Calculated properties

[r2SCAN] HgCd3O4 in Pmn21: mean Bader charge (Hg) = 0.92 e, mean Bader charge (Cd) = 1.22 e, mean Bader charge (O) = -1.15 e
[r2SCAN] TbBe13 in Fm-3c: mean Bader charge (Tb) = 1.47 e, mean Bader charge (Be) = -0.11 e
[r2SCAN] NiPd2Sb4 in C2/m: mean Bader charge (Ni) = -0.18 e, mean Bader charge (Pd) = -0.48 e, mean Bader charge (Sb) = 0.28 e
[r2SCAN] Ni₅Zn₃ in Cmmm, No. 65: mean Bader charge (Ni) = -0.16 e, mean Bader charge (Zn) = 0.26 e
[r2SCAN] Ba₄LaBi₃O₁₂ in Im3̄m, No. 229: mean Bader charge (Ba) = 1.62 e, mean Bader charge (La) = 2.08 e, mean Bader charge (Bi) = 2.32 e, mean Bader charge (O) = -1.29 e
[r2SCAN+rVV10] Na3Pu2SbTe6 in C2/m: mean Bader charge (Na) = 0.85 e, mean Bader charge (Pu) = 1.60 e, mean Bader charge (Sb) = 0.75 e, mean Bader charge (Te) = -1.08 e
[r2SCAN] SrPdO2 in Cmcm: mean Bader charge (Sr) = 1.62 e, mean Bader charge (Pd) = 0.66 e, mean Bader charge (O) = -1.14 e
[r2SCAN+rVV10] NiIr₃Sb₁₂ in R3̄, No. 148: mean Bader charge (Ni) = -0.23 e, mean Bader charge (Ir) = -0.88 e, mean Bader charge (Sb) = 0.24 e
[r2SCAN] FeCo2AuN in P4/mmm: mean Bader charge (Fe) = 0.96 e, mean Bader charge (Co) = 0.65 e, mean Bader charge (Au) = -0.84 e, mean Bader charge (N) = -1.42 e
[r2SCAN] MgAg₂Zn₂ in P4/mbm, No. 127: mean Bader charge (Mg) = 1.51 e, mean Bader charge (Ag) = -0.75 e, mean Bader charge (Zn) = -0.01 e
[r2SCAN] Zr₄IrPd₃ in Pm, No. 6: mean Bader charge (Zr) = 1.63 e, mean Bader charge (Ir) = -2.08 e, mean Bader charge (Pd) = -1.48 e
[r2SCAN+rVV10] C₁₂H₁₃NOS in P2₁, No. 4: mean Bader charge (C) = 0.14 e, mean Bader charge (H) = 0.05 e, mean Bader charge (O) = -1.23 e, mean Bader charge (N) = -1.30 e, mean Bader charge (S) = 0.15 e